Calculated properties

Within r2SCAN, tetragonal RuAs2O6 (P4_2/mnm) (remark: the magnetic order is undecided) is found to have a maximum local magnetic moment of 0.62 μ_B, a saturation magnetization of 0.00 T, a magnitude of the spin polarization at the Fermi level of 0.00 % and an energetic preference for ferromagnetism over the lowest-lying alternative ordering of -4 meV per magnetic atom.
rhombohedral Ga3VO7 (R3m) was studied in r2SCAN, where its density equals 4.73 g/cm^3, its energy relative to the most stable decomposition products equals 22 meV per atom and its cohesion energy equals 5.21 eV atom⁻¹.